Computed values

| compound | system | functional | H–N separation at the saddle point for the bond that forms [Å] | O–H separation at the saddle point for the bond that breaks [Å] | lower bound on ν<sub>imag</sub> of the transition state [cm^-1] | zero-point energy correction to the transition-state energy relative to the separated reactants [eV] |
|---|---|---|---|---|---|---|
| bare TiN(100) | reaction iPrOH → OiPr* + H* (by O-H scission, with the H going to the surface's N; iPrOH = isopropanol), 1.16 nm² cell | r²SCAN+rVV10 | 1.26 | 1.27 | 1066 | -0.13 |